First-principles data

Q: What does DFT (PBEsol) give for trigonal GaIn₃N₃As (P3m1, no. 156) (under +1.5% shear between [0001] and [11-20])?
A: The strain energy E_s is 0.179 meV atom⁻¹ and the shear stress σ_s is 0.277 GPa.

Q: What does r2SCAN meta-GGA give for monoclinic AlGaInN₃ (Cm, no. 8)?
A: The polycrystalline shear wave velocity is 4.068 km s⁻¹ and the Debye temperature from elastic constants is 584.8 K.

Q: What does DFT (PBEsol) give for a sheet of SnNiBr4 (on the lattice of CoNiBr4) (remark: doubtful)?
A: The vacuum work function is 5.23 eV.

Task: estimate the r2SCAN+D3(BJ)-ATM result for YInAlGaO6 (R3) (+1% biaxial strain in the (0001) plane, other dimensions held).
Answer: direction-averaged hole mass m_h (harmonic mean) 2.268 m_e

Q: What does PBE0 give for cubic SnPtTi (F-43m, no. 216) (lattice fixed to that of TiPtGe)?
A: The calculated lowest direct band-gap energy E_dir is 3.176 eV.

Q: What does optB88-vdW give for an isolated sheet of V₂GeO₂ (remark: doubtful)?
A: The vacuum work function is 5.41 eV.

Task: estimate the HSE06@PBE result for GeSiO4 (P321) (-2.4% biaxial strain in the (0001) plane).
Answer: calculated band gap E_g 5.96 eV

Task: estimate the PBE+D3(BJ) result for 2H-tin disulfide (-1% (0001) biaxial strain).
Answer: softest optical mode frequency at q = 0 (negative if unstable) 205.1 cm⁻¹

Task: estimate the SevenNet-0+D3(BJ) (machine-learned potential) result for tetragonal AlSc₂YN₄ (I-4m2, no. 119) ([100] axis strained uniaxially by -0.75%).
Answer: strain energy E_s 0.580 meV atom⁻¹ and σ_uniaxial (tensile > 0) -2.170 GPa

Task: estimate the DFT (PBE) result for LuAlSe3 (C2/m).
Answer: average electron effective mass 0.53 m_e

Task: estimate the PBEsol+D3 result for Ag3Bi2SbS6 (P-3m1).
Answer: calculated band gap E_g 0.15 eV

Q: What does DFT (PBEsol) give for CuMnSe2 (R-3m)?
A: The DOS near E_F (about ±0.2 eV) is 0.262 states/eV per atom, the mean Fermi velocity ⟨v_F⟩ is 7.130 10⁵ m/s, the electron spin polarization in an energy window around E_F is 93.60 % and the maximum local spin moment is 4.392 μ_B.